{"compound": "monoclinic HfO2", "space_group": "P21/c", "system": "Y substituting for Hf, 25% Y", "method": "PBE0", "computed gap between filled and empty levels [eV]": 0.000, "net spin moment of the cell [μB]": 1, "largest spin moment on one atom [μB]": 0.309}
{"compound": "GaAl₅N₄P₂", "space_group": "No. 156", "method": "AM05", "computed gap between filled and empty levels [eV]": 0.000}
{"compound": "intermetallic PtPd₁₂Sn₃", "space_group": "No. 123", "system": "substitutional Zn impurity at the Pd site (site 2 of 5), 1 in every 24 substituted", "method": "BEEF-vdW", "computed gap between filled and empty levels [eV]": 0.000}
{"compound": "pyrite-type MgSe₂", "system": "substitutional Br impurity at the Se site, 1 in every 16 substituted", "method": "LDA", "computed gap between filled and empty levels [eV]": 0.304}